Computed values

At the one-shot HSE06 on r2SCAN+rVV10 orbitals and geometries level, a free-standing (111) film of 3 cation layers cut from monoclinic (P21/c) Hf0.5Zr0.5O2 (Hf and Zr in alternate planes, with 4 × (O replaced by 2 F) on each face per 49 Å² cell) (remark: not checked against measurements; the k-mesh can miss a band edge) shows a bulk-referenced electron affinity (average of the two surfaces) of 5.22 eV.
According to harmonic transition-state theory on rev-vdW-DF2, the reaction Ir(cod)(Cp)* → Ir(cod)* + (Cp)* on Ir(111) (cod: 1,5-cyclooctadiene) (remark: this method missed its lab check on barriers; the saddle is mainly another motion than the bond's breaking) has a log10 k_fwd (s⁻¹) at 200 °C of 2.4, a log10 k_fwd (s⁻¹) at 300 °C of 4.4, a log10 k_fwd (s⁻¹) at 400 °C of 5.9, a log10 of the backward rate constant in site⁻¹ s⁻¹ at 300 °C and unit coverages of -20.2 and a log10 of the reactive sticking coefficient at 300 °C of -2.8.
According to r2SCAN+rVV10//rev-vdW-DF2, SiCl2N(CH3)2* → N(CH3)2* + SiCl2* on Si-terminated CoSi2(111) (remark: the same calculation in rev-vdW-DF2 missed its lab check) has an activation barrier relative to the adsorbed reactant of 0.83 eV.
At the HISS level, a silicon monovacancy (VSi) in sinoite (Si2N2O) (net magnetization 0 μB (q = 0), 1 μB (q = -1), metastable geometry for q = -1) (remark: one charge is never the lowest (negative U); such barriers missed their lab check, and real ones can be far lower) shows a classical thermal barrier for electron capture from the 1D configuration-coordinate model, starting charge state 0 of 1.51 eV, a Marcus barrier for electron capture in charge state 0 of 1.34 eV, an Eb,p (classical, CC diagram, q = -1 before capture) of 1.26 eV and a Marcus-theory energy barrier to hole capture, initial charge -1 of 1.07 eV.
At the r2SCAN+rVV10 level, the reaction HfCp(NMe2)3 → C11H22HfN3* + H* (by C-H scission; HfCp(NMe2)3 = (cyclopentadienyl)tris(dimethylamido)hafnium) at a full inhibitor layer of 2,2,6,6-tetramethyl-3,5-heptanedione (enol) (bound by Hthd → C11H19O2* + ½ H2; 1.3 per nm²) on bare W(110) slab (1.48 nm² surface unit cell) shows a Bader charge on the reacting W atom in the transition state of 0.11 e, a Bader charge on the reacting C atom in the transition state of 0.50 e and a Bader charge on the reacting H atom in the transition state of -0.35 e.
At the HSE06 ΔSCF on r2SCAN geometries level, an In atom (neighbours O at 2.07, 2.09, 2.09, 2.11 and 2.26 Å; nearest metal Ga at 3.34 Å; 2.65 Å from the defect) at interstitial H (charge +1; as a hydroxyl; nearest metals In at 2.5 Å, In at 2.5 Å, Zn at 2.6 Å, In at 2.7 Å and In at 2.7 Å) in amorphous InGaZnO4 of low density (4.75 g/cm³) (remark: not checked against measurements; a learned potential made the glass; without the cell's charged background, about 0.2 eV higher per unit of positive charge) shows a XPS chemical shift ΔEb of the In 3d level relative to its mean in the defect-free film of 0.21 eV.
According to LAK, BaAg in Pnma (r2SCAN-optimized geometry with lattice parameters b < c < a) has a G/A (ballistic) across (001) of 0.231 ×10¹⁵ S/m², a G/A (ballistic) across (100) of 0.209 ×10¹⁵ S/m², a G/A (ballistic) across (010) of 0.265 ×10¹⁵ S/m², a G/A (ballistic) across (110) of 0.258 ×10¹⁵ S/m², a G/A (ballistic) across (101) of 0.230 ×10¹⁵ S/m² and a G/A (ballistic) across (011) of 0.258 ×10¹⁵ S/m².
At the DFT (LDA) level, a superlattice built from repeated rutile TiO2/SiO2 (101) bilayers (cation planes per layer: 1/3, stress: 0, space group: P21, axes: ideal rutile) (remark: not checked against measurements) shows a lattice constant a of 4.231 Å, a b lattice parameter of 4.250 Å, a unit-cell dimension c of 2.762 Å, a cell volume divided by the number of formula units of 24.83 Å³ and a maximum angular distortion of the unit cell from 90° of 0.6 degrees.